Simulation summary

r2SCAN+rVV10 gives InYTeSe(11-20) (No. 160) (terminated by InYTeSe over InYTeSe) an outer atoms move out from slab middle (Y) of -0.37 Å, an outer atoms move out from slab middle (In) of 0.35 Å, an outer atoms move out from slab middle (Se) of 0.03 Å and an outer atoms move out from slab middle (Te) of 0.20 Å.